| formula | symmetry | system | theory | result |
|---|---|---|---|---|
| trigonal S8 Ta2 V1 W1 | No. 156 | As_S center (site 6 of 8), site fraction 1/24 | DFT (r2SCAN) | electronic DOS in a window of about ±0.4 eV centered on the Fermi energy 0.384 states/eV per atom; spin polarisation near the Fermi level -18.53 %; net magnetic moment of the simulation cell (spin only) 7.114 μ_B; largest local spin magnetic moment μ_spin 1.018 μ_B |
| orthorhombic Ta5 Ti1 W6 | No. 71 | - | vdW-DF2 | electronic DOS in a window of about ±0.4 eV centered on the Fermi energy 0.897 states/eV per atom |
| SrWGaO5 | C2/c | (010) surface, 9.1 Å film | hybrid DFT (HSE06) | electron affinity (EA) 3.27 eV |
| IrAlF6 | R-3 | neutral F vacancy, 32-atom cell, from the pure elements | SevenNet-l3i5+D3(BJ) (machine-learned potential) | energy of formation 4.19 eV |
| Sb2Ge2O7 | C2/m | - | SG4 | calculated electronic band gap 1.47 eV |
| hexagonal Au1 Co1 S2 | No. 194 | - | DFT (PBEsol) | elastic constant C33 374.7 GPa; elastic constant C44 25.37 GPa; Poisson's ratio (Voigt–Reuss–Hill average) 0.338; polycrystalline longitudinal sound velocity 4.790 km/s; S-wave velocity of the polycrystalline material 2.370 km/s; θD from the mean sound velocity 312.7 K |
| tetragonal Al1 C1 Fe1 Ni2 | No. 123 | - | rev-vdW-DF2 | net spin moment 0.14 Bohr magnetons per atom |
| monoclinic As4 Ni1 Pd1 Sr2 | No. 6 | Cu_Pd center, site fraction 1/4 | DFT (r2SCAN) | a-axis length 4.500 angstrom; b 4.475 angstrom; lattice parameter c 8.624 angstrom; doped-site bond distance d_avg, averaged over the 5 nearest neighbours 2.485 angstrom; relative change in volume per atom -0.618 % |